DFT results

DFT-PBEsol predicts that InGaAl2P4 in R3m has a ΔE_f of -0.42 eV/atom.

PW91 predicts that titanium orthosilicate in Cmmm has a ΔE_f of -2.77 eV/atom.

PBE+D3(BJ) predicts that HfGe2SiO8 in Pmm2 has a ΔE_f of -2.15 eV/atom.

MACE-MPA-0 (machine-learned potential) predicts that Zn2SeS in P-4m2 has a ΔE_f of -0.76 eV/atom.

SevenNet-l3i5 (machine-learned potential) predicts that WMoTe4 in P-6m2 (remark: doubtful: it includes the strain energy of another functional's geometry) has a ΔE_f of -0.20 eV/atom.

r²SCAN+rVV10 predicts that Hf3S4Se2 in P-3m1 (P-3m1 order with 33% unlike pairs) (remark: doubtful: it includes the strain energy of another functional's geometry) has a ΔE_f of -1.77 eV/atom.

DFT-PBE gives RuCoAg2 in Fm-3m a ΔE_f of 0.73 eV/atom.

PBE+D3(BJ) predicts that Bi2Sb2P3I3 in Cm has a ΔE_f of 0.03 eV/atom.

PET-OMat-S (machine-learned potential) predicts that ZrTa2N3 in P-3m1 has a ΔE_f of -1.22 eV/atom.

DFT-PBEsol predicts that Al2Co in P-3m1 has a ΔE_f of -0.25 eV/atom.

rev-vdW-DF2 gives CrVSe2Te2 in P-6m2 a ΔE_f of -0.33 eV/atom.

DFT (LDA) predicts that Ni9Pt2Pd in P4/mmm (remark: doubtful: it includes the strain energy of another functional's geometry) has a ΔE_f of 0.03 eV/atom.

MACE-MPA-0 (machine-learned potential) predicts that HfZrSiGeO8 in I-4m2 has a ΔE_f of -3.01 eV/atom.

SCAN predicts that MnFeNi6 in P4/mmm (remark: doubtful: it includes the strain energy of another functional's geometry) has a ΔE_f of -0.19 eV/atom.

DFT-PBE gives PdAu2In3 in R3m a ΔE_f of -0.21 eV/atom.

DFT (LDA) predicts that TaNbMo2C2 in P3m1 (P3m1 order with 10% unlike pairs) has a ΔE_f of -0.37 eV/atom.